r²SCAN+rVV10 run on MoTe2 (molybdenum ditelluride) (space group P-6m2) finished: principal EFG component V_zz at the Mo site = -6.91 ×10²¹ V/m², electric field gradient asymmetry η at the molybdenum nucleus = 0.00, Mo quadrupolar coupling magnitude = 3.68 MHz, highest-frequency Mo NQR line = 1.10 MHz, principal EFG component V_zz at the Te site = -20.6 ×10²¹ V/m², electric field gradient asymmetry η at the tellurium nucleus = 0.00
r²SCAN+rVV10 run on Sr6BiP2I3 (space group C2/m) finished: energy above the hull (EAH) = 19 meV per atom, cohesive energy E_c = 3.74 eV atom⁻¹, density = 4.50 g/cm^3, formation energy per atom including spin-orbit coupling = -1.586 eV atom⁻¹